Simulation summary

DFT (PBE) gives a neutral Se-site vacancy (site 2 of 3) in a sheet of GaSe (36-atom host supercell) a VBM depth below vacuum of 5.31 eV.
DFT (PBEsol) gives the (11-20) face of trigonal InScN2 (P3m1) (film 5.3 angstroms in thickness) a VBM depth below vacuum of 4.48 eV.
In the lab, AlN (P63mc) shows an ionisation energy of 9.5 eV (air-exposed epitaxial film, unchanged after sputter and anneal, synchrotron ARUPS). DFT (PBEsol) gives the (110) surface of AlN (F-43m) (7.7 Å film) a VBM depth below vacuum of 5.54 eV.
HSE06@PBE predicts that the (110) surface of chalcopyrite CdSnP2 (I-42d) (6.3 Å film) has a VBM depth below vacuum of 5.70 eV.